Simulation summary

Compound	Functional	Remark	Result
gas-phase conversion of MoOCl4 to MoO(N(CH3)2)Cl3 by SiH3N(CH3)2 with SiH3Cl as the byproduct	PW6B95-D3(BJ)//ωB97X-D3(BJ)	not checked against measurements	ΔH_rxn at 298 K -81.2 kJ mol⁻¹
reaction of SiH2I2 with Si2H6 to form SiH3SiHI2 and SiH4 in the gas phase	CCSD(T)//ωB97X-D3(BJ)	not checked against measurements	ΔH_rxn at 298 K -10.4 kJ mol⁻¹
H + TaBr5 → HBr + TaBr4 (abstraction, gas phase)	ωB97M-V//ωB97X-D3(BJ)	this method missed its lab check on transition metals' reaction enthalpies; strong spin-orbit coupling is left out	ΔH_rxn at 298 K -108.7 kJ mol⁻¹; Gibbs free energy of reaction at 100 °C and 1 bar -129.1 kJ mol⁻¹; Gibbs free energy of reaction at 200 °C and 1 bar -134.0 kJ mol⁻¹; Gibbs free energy of reaction at 300 °C and 1 bar -138.6 kJ mol⁻¹; Gibbs free energy of reaction at 400 °C and 1 bar -142.8 kJ mol⁻¹
the gas-phase reaction Al(CH3)F2 → AlF2 + CH3	RPBE//PBE0-D3(BJ)	not checked against measurements	enthalpy of reaction at 298 K 316.8 kJ mol⁻¹